{"formula": "Cu (111), bare", "case": "reaction Ru(tmm)(CO)3 → Ru(tmm)(CO)2* + CO* (Ru(tmm)(CO)3 = tricarbonyl(trimethylenemethane)ruthenium) at a full inhibitor layer of 1,3-dimethylimidazol-2-ylidene (bound by IMe → C5H7N2* + ½ H2; 3.4 per nm²), supercell area 1.48 nm², p_gas = 10 Pa", "xc": "transition-state theory on rev-vdW-DF2//r2SCAN+rVV10", "remark": "not checked against measurements; an unconfirmed saddle; with estimated vibrations", "log10 of the rate constant from the adsorbed state in s⁻¹ at 250 °C": -3.6, "log10 of the back-reaction rate constant in s⁻¹ at 250 °C": -1.4, "log10 of the reactive uptake coefficient at 250 °C": -18.7}
{"formula": "methylated amorphous SiO2 (a model of SiOCH), with 2.8 Si-CH3 and 1.4 OH per nm²", "case": "reaction O-H* + AlHMe2 → O-AlHMe* + CH4 (AlHMe2 = hydridodimethylaluminium) at a full inhibitor layer of (dimethylamino)trimethylsilane (bound by SiMe3(NMe2) + H* → SiC3H9* + C2H7N; 0.7 per nm²), 1.45 nm² cell, gas at 10 Pa", "xc": "transition-state theory on ωB97M-V//r2SCAN+rVV10", "remark": "not checked against measurements; one patch of a glass that a learned potential made; the slab may have a lower form; with estimated vibrations", "log10 of the rate constant from the adsorbed state in s⁻¹ at 250 °C": -1.8}
{"formula": "non-crystalline HfO2 with 6.7 surface OH groups per square nanometer", "case": "reaction O-H* + Hf(MeCp)2Me2 → O-Hf(MeCp)Me2* + MeCpH (Hf(MeCp)2Me2 = dimethylbis(methylcyclopentadienyl)hafnium) at a full inhibitor layer of acetylacetone (enol) (bound by Hacac + OH* → C5H7O2* + H2O; 3.3 per nm²), less one molecule per cell,, supercell area 1.19 nm², p_gas = 10 Pa", "xc": "transition-state theory on ωB97M-V//r2SCAN+rVV10", "remark": "not checked against measurements; from a constrained structure, not a true saddle; one patch of a glass that a learned potential made; with estimated vibrations", "log10 of the rate constant from the adsorbed state in s⁻¹ at 250 °C": -27.2}